[GGA-PBEsol] CdZrCSe [P3m1]: lowest optical phonon frequency at Γ (imaginary shown as negative) = 74.37 1/cm